First-principles data

Task: estimate the r²SCAN result for an O atom (of a hydroxyl; neighbours In at 2.17 Å (which has 6 O), In at 2.19 Å (3 O); H at 1.048 Å; 1.05 Å from the defect) at interstitial H (charge -1; as a hydroxyl; nearest metals Ga at 2.2 Å, In at 2.6 Å, In at 2.6 Å, Zn at 2.9 Å and In at 3.4 Å) in melt-quenched amorphous InGaZnO4 (quench rate 270 K/ps) (remark: such values missed their lab check; a learned potential made the glass; it may ionize in a larger cell; metals trap two of the electrons, and in HSE06 such forms are almost never as stable as charge +1).
Answer: oxygen-17 quadrupolar coupling C_Q 3.46 MHz and EFG asymmetry parameter η 0.71